Q: What does r2SCAN+rVV10 give for Mg-doped polar orthorhombic HfO2 (Pca2₁) with Mg on 3.12% of cation sites and charge-compensating vacancies on 1.56% of O sites ((111) epitaxial film, +3% biaxial strain, alloy modeled by one Hf31MgO63 SQS)?
A: The effective CN of Mg is 5.3, the average bond length lav of Mg is 2.122 Å, the effective CN of Hf is 6.5, the average bond length lav of Hf is 2.137 Å, the effective CN of O is 3.3 and the average bond length lav of O is 2.138 Å.

Q: What does r2SCAN+rVV10 give for polar orthorhombic (Pca21) Hf0.5Zr0.5O2 with Mg on 3.12% of the cation sites and compensating vacancies on 1.56% of the O sites ((001) film at -1% biaxial strain, one quasi-random Zr16Hf15MgO63 cell)?
A: The effective CN of Mg is 5.6, the average bond length lav of Mg is 2.102 Å, the effective CN of Hf is 6.7, the average bond length lav of Hf is 2.120 Å, the effective CN of Zr is 6.7 and the average bond length lav of Zr is 2.135 Å.